[RPBE ΔSCF on r²SCAN+rVV10 geometries] (2×2)-O/Ru(0001) (0.25 ML, hcp hollow), C atom (bonded to H and 2 C; one of 5 alike) of intact adsorbed PhSH, surface concentration Γ = 0.99 nm⁻² (remark: not checked against measurements; at best metastable, as a reacted form is lower): core-level C 1s binding-energy shift (relative to C bonded to H and 2 C in gaseous PhSH, a mean over 5 such atoms, after adding the adsorbate-free surface's work function) = -0.80 eV
[PBEsol ΔSCF on r²SCAN+rVV10 geometries] amorphous SiO₂ after drying, with 1.4 free OH/nm² and exposed, strained Si centers, C atom (bonded to 3 H and N; one of 6 alike) of intact adsorbed SiH(NMe2)3, surface concentration Γ = 0.69 nm⁻² (remark: not checked against measurements; one small patch, and a learned potential made the glass; the surface is metastable, as it has a lower form; at best metastable, as a reacted form is lower): C 1s BE shift relative to C coordinated to 3 H and one N in tris(dimethylamino)silane (TDMAS) vapor = 0.85 eV
[r²SCAN ΔSCF on r²SCAN+rVV10 geometries] hydroxylated monoclinic HfO₂(1̄11) surface (2.3 terminal OH/nm², 2.3 bridging OH/nm²), C atom (bonded to 3 H and Si; one of 3 alike) of intact adsorbed SiMe3(OH), surface concentration Γ = 0.76 nm⁻² (remark: not checked against measurements): core-level C 1s binding-energy shift (relative to C bonded to 3 H and Si in gaseous SiMe3(OH)) = -0.48 eV, initial-state part of the C 1s shift (relative to C bonded to 3 H and Si in gaseous SiMe3(OH)) = 0.59 eV, final-state (screening) part of the C 1s shift (relative to C bonded to 3 H and Si in gaseous SiMe3(OH)) = -1.07 eV
[HSE06 ΔSCF on r²SCAN geometries] 4H-SiC (space group #186), Al–F complex (Al_Si–Fᵢ), 4H polytype, charge 0, on the Si site with 4 C at 1.88 to 1.89 Å, atom: C with 1 F at 1.46 Å and 3 Si at 1.86 to 1.88 Å, 1.5 Å from the defect (remark: such values missed their lab check): C 1s core-level shift relative to the same site in the perfect crystal = 2.22 eV, C 1s BE shift referenced to the mean over C sites in the pristine host = 2.24 eV
[r²SCAN ΔSCF on r²SCAN+rVV10 geometries] amorphous Al2O3 with 7.2 OH per nm², C atom (bonded to 3 H and N; one of 4 alike) of intact adsorbed Mo(NtBu)2(NMe2)2, coverage 0.45 per nm² (remark: not checked against measurements; one small patch, and a learned potential made the glass; the surface is metastable, as it has a lower form; at best metastable, as a reacted form is lower; a bond of the surface opens): C 1s CLS relative to C bonded to 3 H and one N in free bis(tert-butylimido)bis(dimethylamido)molybdenum = -0.09 eV, initial-state part of the C 1s shift (relative to C bonded to 3 H and N in gaseous Mo(NtBu)2(NMe2)2) = 0.71 eV, final-state (screening) part of the C 1s shift (relative to C bonded to 3 H and N in gaseous Mo(NtBu)2(NMe2)2) = -0.80 eV
[PBEsol ΔSCF on r²SCAN+rVV10 geometries] bare θ-TaN(0001), ending in Ta, C atom (in C4H12NSi; bonded to 3 H and Si) of reacted SiMe2(NMe2)2 (split into C4H12NSi (on Ta) and C2H6N (on Ta)), coverage 1.12 per nm² (remark: not checked against measurements; the surface is metastable, as it has a lower form; other products may be lower; the hole is probably overscreened in this small cell): vacuum-referenced C 1s binding-energy shift (work function of the adsorbate-free surface added) vs. gas-phase SiMe2(NMe2)2 (C bonded to 3 H and Si) = 0.00 eV
[r²SCAN ΔSCF on r²SCAN+rVV10 geometries] adsorbate-free Co(0001), C atom (bonded to H, 2 C and Mg; one of 3 alike) of intact adsorbed MgCp2, surface concentration Γ = 1.19 nm⁻² (remark: not checked against measurements; partly dissociated, with a bond stretched by over 18%; at best metastable, as a reacted form is lower): core-level C 1s binding-energy shift (relative to C bonded to H, 2 C and Mg in gaseous MgCp2, after adding the adsorbate-free surface's work function) = -0.56 eV, initial-state part of the C 1s shift (relative to C bonded to H, 2 C and Mg in gaseous MgCp2, after adding the adsorbate-free surface's work function) = 1.67 eV, final-state (screening) part of the C 1s shift (relative to C bonded to H, 2 C and Mg in gaseous MgCp2, after adding the adsorbate-free surface's work function) = -2.23 eV
[PBEsol ΔSCF on r²SCAN+rVV10 geometries] O-covered Mo(110) (0.50 ML, threefold sites, 2×1), C atom (in C9H17N2Zr; bonded to 3 H and N; one of 4 alike) of reacted ZrCp(NMe2)3 (split into C9H17N2Zr (on Mo and O) and C2H6N (on Mo)), surface concentration Γ = 0.89 nm⁻² (remark: not checked against measurements; other products may be lower): C 1s BE shift (adsorbate-free surface WF added, ref. C bonded to 3 H and N in ZrCp(NMe2)3 gas) = -0.50 eV
[r²SCAN ΔSCF on r²SCAN+rVV10 geometries] Si(100)-2×1 surface saturated with H–Si–Si–OH dimers, all oriented the same way within a row, C atom (in C2H6Ga; bonded to 3 H and Ga; one of 2 alike) of the adsorbed product of the step O-H* + GaMe3 → O-GaMe2* + CH4, surface concentration Γ = 0.85 nm⁻² (remark: not checked against measurements; the surface is metastable, as it has a lower form; the product may have lower forms): C 1s core-electron binding energy shift (ΔCEBE) from C attached to 3 H and one Ga in gaseous Me3Ga = -1.25 eV, C 1s initial-state shift with respect to C bound to 3 H and Ga in the gas-phase GaMe3 molecule = 0.05 eV, screening contribution to the C 1s CLS relative to gas-phase trimethylgallium (C bonded to 3 H and Ga) = -1.30 eV
[r²SCAN ΔSCF on r²SCAN+rVV10 geometries] hydroxylated bixbyite In2O3(111), with 3.4 bridging OH per nm², C atom (in C2H6InO; bonded to 3 H and O) of the adsorbed product of the step O-InMe2* + H2O2 → O-InMe(OMe)* + H2O (earlier: InMe3 binds at O-H and loses Me as CH4), coverage 0.56 per nm² (remark: not checked against measurements; the product may have lower forms): E_B(C 1s) − E_B(C 1s, C bonded to 3 H and In in gas-phase InMe3) = 1.14 eV, ΔBE_initial(C 1s) vs. C bonded to 3 H and In in gas-phase InMe3 = 1.31 eV, final-state component of the C 1s XPS shift relative to C with 3 H and In neighbors in gaseous trimethylindium = -0.17 eV
[RPBE ΔSCF on r²SCAN+rVV10 geometries] clean TiN(100), C atom (bonded to H and 2 C; one of 3 alike) of intact adsorbed MgCp2, surface concentration Γ = 0.86 nm⁻² (remark: not checked against measurements; partly dissociated, with a bond stretched by over 18%): core-level C 1s binding-energy shift (relative to C bonded to H, 2 C and Mg in gaseous MgCp2, after adding the adsorbate-free surface's work function) = -2.56 eV
[PBEsol ΔSCF on r²SCAN+rVV10 geometries] hydroxyl-covered β-Ga₂O₃(010) slab with 5.8 terminal and 5.8 bridging OH per nm² of surface, C atom (in CHO2; bonded to H and 2 O) of reacted HCOOH (split into CHO2 (on Ga) and H (on O)), surface concentration Γ = 0.73 nm⁻² (remark: not checked against measurements; other products may be lower; less sure, as electrons probably drifted into a level that the hole pulls down): C 1s binding energy shift vs. gaseous HCOOH (reference C bonded to H and 2 O) = -2.04 eV
[r²SCAN ΔSCF on r²SCAN+rVV10 geometries] bare a-InGaZnO₄, C atom (bonded to 3 H and C; one of 2 alike) of intact adsorbed iPrOH, surface concentration Γ = 0.86 nm⁻² (remark: not checked against measurements; one small patch, and a learned potential made the glass): C 1s CLS referenced to C bonded to 3 H and C in the free iPrOH molecule, mean of 2 such atoms = -0.01 eV, initial-state part of the C 1s shift (relative to C bonded to 3 H and C in gaseous iPrOH, a mean over 2 such atoms) = 1.12 eV, final-state (screening) part of the C 1s shift (relative to C bonded to 3 H and C in gaseous iPrOH, a mean over 2 such atoms) = -1.13 eV
[r²SCAN ΔSCF on r²SCAN+rVV10 geometries] clean AlN(101̄0), C atom (in C4H10Al; bonded to 2 H, C and Al) of reacted AlEt3 (split into C4H10Al (on Al and N) and C2H5 (on Al)), surface concentration Γ = 1.08 nm⁻² (remark: not checked against measurements; other products may be lower): C 1s core-level shift vs. C bonded to 2 H, C and Al in gas-phase Al(C2H5)3 = -0.31 eV, initial-state C 1s binding-energy shift with respect to C bonded to 2 H, C and Al in the gas-phase AlEt3 molecule = 0.83 eV, final-state part of the C 1s CLS vs. C bonded to 2 H, C and Al in gas-phase triethylaluminum = -1.14 eV
[RPBE ΔSCF on r²SCAN+rVV10 geometries] W(110), with half a layer of O in threefold hollows (2×1), C atom (in C6H14N; bonded to 3 H and C; one of 4 alike) of the adsorbed product of the step SiH3(NiPr2) → SiH3* + NiPr2*, coverage 0.88 per nm² (remark: not checked against measurements; the product may have lower forms): C 1s CLS (reference: C bonded to 3 H and C in SiH₃(NiPr₂) gas, adsorbate-free surface WF added) = -0.99 eV
[HSE06 ΔSCF on r²SCAN+rVV10 geometries] clean β-Si₃N₄(0001) slab, C atom (bonded to 3 H and C; 1.8 Å above the adsorbate-free surface's top heavy atom) of intact adsorbed Ti(OiPr)4, surface concentration Γ = 0.67 nm⁻² (remark: not checked against measurements; the surface is metastable, as it has a lower form): core-level C 1s binding-energy shift (relative to C bonded to 3 H and C in gaseous Ti(OiPr)4) = 0.60 eV